formula, symmetry, system, method, remark, result
AlNbO4, "Cmmm, no. 65", uniaxial strain ε = +1.5% along [100], HSE, -, unit cell dimension a 6.452 Å; unit cell dimension b 6.490 Å; c-axis lattice parameter 2.969 Å; ρ 4.912 g cm⁻³; ⟨dNN⟩ 1.948 Å; minimum first-shell coordination distance d_min of Nb 1.972 Å
HfCuAg3Zn, "R3m, no. 160", -, HSE03+SOC, -, density of states within about 0.2 eV of the Fermi energy 0.211 states/eV per atom
SrAgZnGa2, "I-4m2, no. 119", -, PET-OMAD-S (machine-learned potential), -, volume 20.5 Å³ per atom
NbTiC2, "P4/mmm, no. 123", -, HSE, -, computed energy band gap 0.00 eV
MgLu2Al7, P-4m2, -, r2SCAN+D3(BJ)-ATM, doubtful, density of states within about 0.2 eV of the Fermi energy 0.337 states/eV per atom
Ni2AlGa, "P4/mmm, no. 123", -, LDA, -, computed energy band gap 0.00 eV
CaAc2O4, "I4/mmm, no. 139", -, N12, -, electron effective mass 0.54 mₑ
PdAuCuSn2, "P3m1, no. 156", -, GGA-PBEsol, -, volume 18.5 Å³ per atom
LaTeF, "P4/nmm, no. 129", -, vdW-DF3-opt1, doubtful: it includes the strain energy of another functional's geometry, formation energy per atom -2.85 eV/atom
Na2ZnSnS4, "I-42m, no. 121", -, r²SCAN, -, electron effective mass 0.28 mₑ
La2Br4ICl, "Amm2, no. 38", pressure: 4 GPa, LDA, -, computed energy band gap 2.12 eV
SrPt3Zn2, "P6/mmm, no. 191", -, r²SCAN, -, ρ0λ along c 8.014 10⁻¹⁶ Ω m²
Hf2ZrN, "Cmmm, no. 65", uniaxial strain ε = -1.2% along [010], GGA-PBEsol, -, lowest Γ-point phonon frequency excluding acoustic modes (imaginary reported as negative) 121.0 1/cm
W3Ag, "Immm, no. 71", -, GGA-PBEsol, without LO-TO splitting, highest phonon wavenumber at q = 0 (without LO–TO splitting) 220 1/cm
Cu2CdPbS4, "I-42m, no. 121", -, r²SCAN, -, density of states within about 0.2 eV of the Fermi energy 0.209 states/eV per atom
CaLa3Fe4C4, "I4mm, no. 107", -, BEEF-vdW, -, formation energy per atom -0.15 eV/atom